Simulation summary

compound	symmetry	functional	result
Mn3MgCuO8	C2/m, No. 12	HSE06	computed E_g^dir 3.36 eV
TaSeCl	P21/m, No. 11	HSE06	computed E_g^dir 0.39 eV; computed energy gap including spin-orbit interaction 0.19 eV; computed min. direct gap (incl. SOC) 0.32 eV
thortveitite-type Ni2As2O7	-	HSE06	computed E_g^dir 4.82 eV
TlK3P2O7	C2221, No. 20	r2SCAN	computed E_g^dir 4.63 eV; computed energy gap including spin-orbit interaction 4.41 eV